First-principles data

With r²SCAN, we obtain for a neutral O monovacancy (V_O) in Tl3HgRu4O14 (thallium mercury ruthenium oxide) (R-3m, #166) (O-rich conditions) an energy of formation of 0.7 eV.
Calculations on Tm6Ni3Zn2 (I4/mmm) with r²SCAN yield a mean atomic volume of 20 Å³/atom.
Calculations on In2Te5(I) with r2SCAN+rVV10 yield a calculated band-gap energy of 1.1 eV.
With HSE06+D3, we obtain for Li2SiTeSe2 (Cmc21, #36) a formation enthalpy of -0.9 eV/atom.
As measured, Cd3N2 (Ia-3) has a formation enthalpy of 39.8 kcal/mol (298 K). Calculations on anti-bixbyite Cd3N2 (ISPIN = 1) with r2SCAN+rVV10 yield a formation enthalpy of 0.4 eV/atom.
With the study of adsorption in HSE06+D4 (starting from r2SCAN's structures), we obtain for the (010) surface of La2Pb5Sn3 (Cmmm) an energy change on oxygen adsorption using the HSE06 hybrid functional with Grimme's D4 dispersion of 0.94 eV.
With r2SCAN+rVV10, we obtain for SrPtSi (P213) a mean atomic volume of 23 Å³/atom.
Calculations on the H interstitial (H_i) in BeGeAs2 (I-42d, #122) with r2SCAN, against HSE06's band edges yield a donor level below the CBM of 0.34 eV, an acceptor transition level relative to the valence band maximum of 0.95 eV, a min(E_T − E_V, E_C − E_T) for the deepest defect level of 0.34 eV and an E_f(H_i⁺) at the VBM referenced to H2(g) of 1.48 eV.
With r²SCAN, we obtain for LiAlGe2P4 (I-4, #82) an incompressibility of 72 GPa.
Calculations on Co4Pt20BP3 (P4/mmm, #123) with r²SCAN yield a formation enthalpy of -0.3 eV/atom.
With r2SCAN+rVV10, we obtain for double perovskite Sr2YBiO6 a crystal density of 6.43 g/cc, a formation energy ΔE_cp relative to the most competing phases of -52 meV/atom and a cohesive energy (E_coh) of 5.53 eV/atom.
With PBEsol, we obtain for KZnF3 (potassium zinc fluoride) (P63/mmc, #194) a formation enthalpy of -2.5 eV/atom.